First-principles data

When Mn<sub>2</sub>TbBaO<sub>5</sub> in P4/mmm is calculated with r2SCAN meta-GGA, the density is 6.96 g/cm³, the energy above competing phases is -48 meV/atom and the states at Fermi level is 0.08 per eV per atom.

We ran r2SCAN meta-GGA on Zr<sub>6</sub>Rb<sub>12</sub>AsF<sub>33</sub> in P1 and found that its density is 3.93 g/cm³, its energy above competing phases is 26 meV/atom and its cohesive energy is 4.97 eV/atom.

When Rb3Ca2Cl7 in I4/mmm is calculated with r2SCAN+rVV10, the density is 2.57 g/cm³, the energy above competing phases is 21 meV/atom and the cohesive energy is 3.91 eV/atom.

When ReNbB<sub>2</sub> in Amm2 is calculated with r2SCAN meta-GGA, the density is 11.80 g/cm³, the energy above competing phases is 107 meV/atom, the cohesive energy is 7.10 eV/atom and the states at Fermi level is 0.41 per eV per atom.

When Sr<sub>2</sub>H<sub>2</sub>IBr in P4mm is calculated with r2SCAN meta-GGA, the density is 4.37 g/cm³, the energy above competing phases is 6 meV/atom and the cohesive energy is 3.29 eV/atom.

When Ca<sub>3</sub>C<sub>3</sub>S in Cm is calculated with r2SCAN meta-GGA, the density is 2.55 g/cm³ and the energy above competing phases is 77 meV/atom.

When LiSrAs in P-6m2 is calculated with r2SCAN meta-GGA, the density is 3.89 g/cm³, the energy above competing phases is 90 meV/atom and the cohesive energy is 3.20 eV/atom.

When AlScMgO<sub>4</sub> in R3m is calculated with r2SCAN meta-GGA, the density is 3.54 g/cm³, the energy above competing phases is 54 meV/atom and the cohesive energy is 6.33 eV/atom.

When Li11Ge2Si2 in C2/m is calculated with r2SCAN meta-GGA, the density is 2.10 g/cm³, the energy above competing phases is 28 meV/atom, the cohesive energy is 2.60 eV/atom and the states at Fermi level is 0.19 per eV per atom.

When GeICl in Pnma is calculated with r2SCAN+rVV10, the density is 4.31 g/cm³, the energy above competing phases is 17 meV/atom and the cohesive energy is 2.89 eV/atom.

We ran r2SCAN meta-GGA on ScCuTl<sub>2</sub>Br<sub>6</sub> in Fm-3m and found that its density is 5.65 g/cm³, its energy above competing phases is 50 meV/atom and its cohesive energy is 3.22 eV/atom.

We ran DFT-LDA on Y<sub>8</sub>C<sub>3</sub>I<sub>9</sub> in C2/m and found that its density is 5.87 g/cm³ and its states at Fermi level is 0.25 per eV per atom.

We ran r2SCAN meta-GGA on InKO<sub>2</sub> in R-3m and found that its density is 5.33 g/cm³, its energy above competing phases is -117 meV/atom and its cohesive energy is 4.05 eV/atom.

When DyTlLi<sub>2</sub>O<sub>4</sub> in I-4m2 is calculated with r2SCAN meta-GGA, the density is 7.71 g/cm³.

We ran r2SCAN meta-GGA on Be<sub>3</sub>Rh in I4/mmm and found that its density is 5.69 g/cm³, its energy above competing phases is 52 meV/atom, its cohesive energy is 4.65 eV/atom and its states at Fermi level is 0.30 per eV per atom.

We ran r2SCAN+rVV10 on SrSbS<sub>2</sub>I in P2<sub>1</sub>2<sub>1</sub>2<sub>1</sub> and found that its density is 4.10 g/cm³ and its cohesive energy is 3.69 eV/atom.